First-principles data

Compound & Symmetry & Method & Result \\
\hline
Pd$_{5}$Pt$_{7}$ & C2/m & r²SCAN & states at the Fermi level per eV per atom of its element (Pd 4d) 1.21; states at the Fermi level per eV per atom of its element (Pt 5d) 1.40 \\
Ag$_{2}$Au$_{6}$Sb & Cmmm & r²SCAN & states at the Fermi level per eV per atom of its element (Ag 4d) 0.044; states at the Fermi level per eV per atom of its element (Au 5d) 0.087; states at the Fermi level per eV per atom of its element (Sb 5s) 0.047; states at the Fermi level per eV per atom of its element (Sb 5p) 0.61 \\
Ti$_{6}$In$_{2}$N & I4/mmm & r²SCAN & states at the Fermi level per eV per atom of its element (Ti 3d) 0.76; states at the Fermi level per eV per atom of its element (In 5s) 0.003; states at the Fermi level per eV per atom of its element (In 5p) 0.051; states at the Fermi level per eV per atom of its element (N 2p) 0.057 \\
Tm5Co4Ge10 & P4/mbm & r²SCAN & states at the Fermi level per eV per atom of its element (Tm 5d) 0.42; states at the Fermi level per eV per atom of its element (Co 3d) 0.81; states at the Fermi level per eV per atom of its element (Ge 4s) 0.035; states at the Fermi level per eV per atom of its element (Ge 4p) 0.23 \\
ErPtBi & F-43m & r²SCAN & states at the Fermi level per eV per atom of its element (Er 5d) 0.035; states at the Fermi level per eV per atom of its element (Pt 5d) 0.001; states at the Fermi level per eV per atom of its element (Bi 6s) 0.003; states at the Fermi level per eV per atom of its element (Bi 6p) 0.009 \\
Mg7Pd2Ga2 & C2/m & r²SCAN & states at the Fermi level per eV per atom of its element (Pd 4d) 0.11; states at the Fermi level per eV per atom of its element (Ga 4s) 0.090; states at the Fermi level per eV per atom of its element (Ga 4p) 0.49 \\
Pt2Ag2Au5 & P-1 & r²SCAN & states at the Fermi level per eV per atom of its element (Pt 5d) 0.62; states at the Fermi level per eV per atom of its element (Ag 4d) 0.049; states at the Fermi level per eV per atom of its element (Au 5d) 0.098 \\
Sc$_{8}$Hf & I4/mmm & r²SCAN & states at the Fermi level per eV per atom of its element (Sc 3d) 1.04; states at the Fermi level per eV per atom of its element (Hf 5d) 1.25 \\
MoFe$_{3}$Ir$_{12}$ & P4/mmm & r²SCAN & states at the Fermi level per eV per atom of its element (Mo 4d) 0.65; states at the Fermi level per eV per atom of its element (Fe 3d) 0.56; states at the Fermi level per eV per atom of its element (Ir 5d) 0.73 \\
Sc$_{4}$Cu$_{3}$Ag & Pmmm & r²SCAN & states at the Fermi level per eV per atom of its element (Sc 3d) 0.81; states at the Fermi level per eV per atom of its element (Cu 3d) 0.11; states at the Fermi level per eV per atom of its element (Ag 4d) 0.059 \\
ordered Ba$_{0.5}$Sr$_{0.5}$CuAs$_{2}$ & Amm2 & r²SCAN & states at the Fermi level per eV per atom of its element (Ba 5d) 0.13; states at the Fermi level per eV per atom of its element (Sr 4d) 0.12; states at the Fermi level per eV per atom of its element (Cu 3d) 0.14; states at the Fermi level per eV per atom of its element (As 4s) 0.031; states at the Fermi level per eV per atom of its element (As 4p) 0.36 \\
Y$_{2}$Nb$_{4}$Al$_{3}$C$_{3}$ & C2/c & r²SCAN & states at the Fermi level per eV per atom of its element (Y 4d) 0.64; states at the Fermi level per eV per atom of its element (Nb 4d) 0.82; states at the Fermi level per eV per atom of its element (Al 3p) 0.17; states at the Fermi level per eV per atom of its element (C 2p) 0.092 \\
Ca$_{8}$Ir$_{2}$Pt & Cm & r²SCAN & states at the Fermi level per eV per atom of its element (Ca 3d) 0.43; states at the Fermi level per eV per atom of its element (Ir 5d) 0.24; states at the Fermi level per eV per atom of its element (Pt 5d) 0.12 \\
Ca2Ag3In5 & Cmc21 & r²SCAN & states at the Fermi level per eV per atom of its element (Ca 3d) 0.35; states at the Fermi level per eV per atom of its element (Ag 4d) 0.045; states at the Fermi level per eV per atom of its element (In 5s) 0.066; states at the Fermi level per eV per atom of its element (In 5p) 0.41 \\
Ba$_{8}$Au$_{2}$In$_{3}$ & Cmmm & r²SCAN & states at the Fermi level per eV per atom of its element (Ba 5d) 0.92; states at the Fermi level per eV per atom of its element (Au 5d) 0.054; states at the Fermi level per eV per atom of its element (In 5s) 0.035; states at the Fermi level per eV per atom of its element (In 5p) 0.93 \\
Ba$_{2}$AgSn & Fm$\bar{3}$m & r²SCAN & states at the Fermi level per eV per atom of its element (Ba 5d) 0.53; states at the Fermi level per eV per atom of its element (Ag 4d) 0.047; states at the Fermi level per eV per atom of its element (Sn 5s) 0.017; states at the Fermi level per eV per atom of its element (Sn 5p) 2.03 \\